Simulation summary

r2SCAN predicts that TiVW [Imma] has a shear modulus of elasticity of 50.6 GPa, a Young's modulus of 140 GPa, a Poisson's ratio (μ) of 0.38, a mass density of 9.86 g/cm^3, a bulk modulus B of 192 GPa and a universal elastic anisotropy index of 0.26.
r2SCAN predicts that BaHg [Pm$\bar{3}$m, cubic] has a shear modulus of elasticity of 14.7 GPa, a Young's modulus of 37.4 GPa, a Poisson's ratio (μ) of 0.27, a mass density of 7.77 g/cm^3, a bulk modulus B of 26.9 GPa and a universal elastic anisotropy index of 0.05.
r2SCAN gives Sc$_{5}$HfAl$_{4}$ [P4/mmm, tetragonal] a shear modulus of elasticity of 41.2 GPa, a Young's modulus of 106 GPa, a Poisson's ratio (μ) of 0.28, a mass density of 4.24 g/cm^3, a bulk modulus B of 81.6 GPa and a universal elastic anisotropy index of 10.
r2SCAN gives TmPtGa [Pnma] a shear modulus of elasticity of 36.4 GPa, a Young's modulus of 100 GPa, a Poisson's ratio (μ) of 0.37, a mass density of 12.8 g/cm^3, a bulk modulus B of 128 GPa and a universal elastic anisotropy index of 1.1.
r2SCAN predicts that VSn [P6/mmm, hexagonal] has a shear modulus of elasticity of 66.6 GPa, a Young's modulus of 159 GPa, a Poisson's ratio (μ) of 0.19, a mass density of 6.88 g/cm^3, a bulk modulus B of 86.5 GPa and a universal elastic anisotropy index of 0.07.
r2SCAN predicts that SrAl$_{2}$Sb$_{2}$O$_{7}$ [R32, rhombohedral] has a shear modulus of elasticity of 27.5 GPa, a Young's modulus of 72.2 GPa, a Poisson's ratio (μ) of 0.31, a mass density of 4.26 g/cm^3, a bulk modulus B of 63.1 GPa and a universal elastic anisotropy index of 0.96.
r2SCAN gives Y$_{12}$Ni$_{6}$Sb [Im$\bar{3}$, cubic] a shear modulus of elasticity of 27.6 GPa, a Young's modulus of 71.8 GPa, a Poisson's ratio (μ) of 0.30, a mass density of 5.54 g/cm^3, a bulk modulus B of 59.9 GPa and a universal elastic anisotropy index of 0.00.
r2SCAN predicts that Y$_{9}$Mg$_{5}$Pt$_{4}$ [P4/mmm, tetragonal] has a shear modulus of elasticity of 26.7 GPa, a Young's modulus of 69.5 GPa, a Poisson's ratio (μ) of 0.30, a mass density of 6.19 g/cm^3, a bulk modulus B of 58.7 GPa and a universal elastic anisotropy index of 0.94.
r2SCAN gives Hf$_{4}$RuCu [P4/mmm, tetragonal] a shear modulus of elasticity of 67.7 GPa, a Young's modulus of 175 GPa, a Poisson's ratio (μ) of 0.29, a mass density of 13.1 g/cm^3, a bulk modulus B of 140 GPa and a universal elastic anisotropy index of 0.15.
r2SCAN predicts that Nb$_{3}$Ru$_{5}$B$_{2}$ [P4/mbm, tetragonal] has a shear modulus of elasticity of 159 GPa, a Young's modulus of 402 GPa, a Poisson's ratio (μ) of 0.27, a mass density of 10.1 g/cm^3, a bulk modulus B of 288 GPa and a universal elastic anisotropy index of 0.03.
r2SCAN gives Sc$_{5}$As$_{4}$S [I4/m, tetragonal] a shear modulus of elasticity of 65.3 GPa, a Young's modulus of 159 GPa, a Poisson's ratio (μ) of 0.22, a mass density of 4.63 g/cm^3, a bulk modulus B of 94.4 GPa and a universal elastic anisotropy index of 0.32.
r2SCAN gives ZnSeO$_{4}$ [Cmcm, orthorhombic] a shear modulus of elasticity of 38.1 GPa, a Young's modulus of 96.8 GPa, a Poisson's ratio (μ) of 0.27, a mass density of 4.75 g/cm^3, a bulk modulus B of 66.0 GPa and a universal elastic anisotropy index of 0.45.